DFT results

Task: estimate the LDA on r²SCAN+rVV10 geometries result for a free-standing (101) slab of tetragonal (P42/nmc) ZrO2 with 6 cation layers (indexed on a 3.6 × 3.6 × 5.2 Å cell, bare, doped with 1 Sn for Zr per 45 Å² cell, dopants in the second cation layer) (remark: the same calculation in r2SCAN+rVV10 missed its lab check).
Answer: segregation energy from the film's middle (negative if favorable) -0.033 eV per Sn